MoSi₂ (I4/mmm), freestanding nanowire (growth direction [110], diameter 0.47 nm), 6 atoms per unit cell, composition Mo₂Si₄, T = 300 K, transport along the wire axis by PBEsol + non-self-consistent spin-orbit coupling on rescaled r²SCAN geometries (remark: not checked against measurements; partly reconstructed from the ideal cut; functionals differ widely on its moments; its moments gain little, and may vanish with more k-points; very sensitive to the Fermi level) => Sharvin conductance at a Fermi-level offset of -0.2 eV 2.96 G₀, Sharvin conductance at a Fermi-level offset of -0.1 eV 2.66 G₀, Sharvin conductance at a Fermi-level offset of +0.1 eV 1.01 G₀, Sharvin conductance at a Fermi-level offset of +0.2 eV 1.12 G₀
Ag (Fm-3m), freestanding nanowire (growth direction [110], diameter 2.04 nm), longitudinal transport at 300 K, 55 atoms per period by RPBE on rescaled r²SCAN geometries (remark: not checked against measurements; the k-mesh may miscount a channel) => Sharvin conductance at a Fermi-level offset of -0.2 eV 37.0 G₀, Sharvin conductance at a Fermi-level offset of -0.1 eV 38.1 G₀, Sharvin conductance at a Fermi-level offset of +0.1 eV 36.9 G₀, Sharvin conductance at a Fermi-level offset of +0.2 eV 36.6 G₀
Os (P6₃/mmc), freestanding nanowire (growth direction [2-1-10], diameter 2.12 nm), longitudinal transport at 300 K, 69 atoms per period by PBEsol on rescaled r²SCAN geometries (remark: not checked against measurements; the k-mesh may miscount a channel) => ballistic conductance Gb 54.8 G₀, ballistic Landauer conductance per cross-sectional area G/A 1.21 ×10¹⁵ S/m², ballistic G/A as a fraction of the bulk value 1.02, relative conductivity σ/σ_bulk (constant-τ approximation, same τ for both) 0.746
RhAl (Pm-3m), freestanding nanowire (growth direction [111], diameter 1.33 nm), 54 atoms per unit cell, composition Al₂₇Rh₂₇, T = 300 K, transport along the wire axis by DFT-r2SCAN (remark: not checked against measurements) => ballistic conductance Gb 6.34 G₀, ballistic Landauer conductance per cross-sectional area G/A 0.356 ×10¹⁵ S/m², ballistic G/A as a fraction of the bulk value 0.850, relative conductivity σ/σ_bulk (constant-τ approximation, same τ for both) 0.277